GGA-PBE predicts that a neutral As-on-Al antisite defect (site 1 of 8) in monoclinic ordered AlP$_{0.375}$As$_{0.625}$ in Cm, #8 (32-atom cell, chemical potentials of the pure elements) has a defect formation energy of 2.30 eV.
PBEsol+D3(BJ) gives the (001) surface of CaBi2 in Cmcm (6.8 Å film) (remark: doubtful) a near-Fermi-level density of states (DOS, window half-width ≈ 0.2 eV) of 0.978 states/eV per atom.
LDA gives a two-dimensional (2D) nanosheet of WSSe (remark: doubtful) an ionization energy of 5.36 eV.
PBEsol+U predicts that Ag at the Hg position in cubic HgMnO$_{3}$ in Pm$\bar{3}$m, #221 (with 25% silver) (remark: doubtful) has a near-Fermi-level density of states (DOS, window half-width ≈ 0.4 eV) of 0.503 states/eV per atom and a spin polarization P close to the Fermi level of 44.50 %.
PET-OMAD-S (machine-learned potential) predicts that monoclinic In$_{2}$GaAlAs$_{4}$(010) in Cm, #8 (4.2 Å thick film) has a surface formation energy of 0.53 J/m^2.
GGA-PBEsol predicts that a neutral O vacancy in wurtzite MgO in P63mc (36-atom cell, O-rich) has a defect formation energy of 6.23 eV.
HSE06+D4 predicts that 15R-ZnS(11$\bar{2}$0) (3.8 Å thick film) has a CBM depth below vacuum of 2.73 eV. Measurements on ZnS (phase not stated) find an electron affinity of 3.9 eV (300 K).
GGA-PBEsol predicts that Au3In in Pmmn has a near-Fermi-level density of states (DOS, window half-width ≈ 0.4 eV) of 0.290 states/eV per atom.
GGA-PBE predicts that a neutral vacant O site (2-fold site) in tetragonal Cd$_{3}$SiO$_{5}$ in P4/nmm, #129 (calculated in a cell of 36 atoms) has a mean radial displacement of the defect's first coordination shell (positive outward) of -0.076 Å and a maximum change in position of a host atom of 0.442 Å.
GGA-PBEsol gives cubic MnFe in Pm$\bar{3}$m, #221 a spin polarization P close to the Fermi level of 49.39 % and a maximum local spin moment of 1.613 μ_B.
r²SCAN predicts that Co at the Ru position in orthorhombic RuB$_{2}$ in Pmmn, #59 (substituted fraction x = 1/16) has a near-Fermi-level density of states (DOS, window half-width ≈ 0.4 eV) of 0.245 states/eV per atom.
HSE predicts that a sheet of TiS2 has a calculated widest band gap in the vicinity of the Fermi level of 0.496 eV and a calculated HOMO-LUMO gap of 0.496 eV.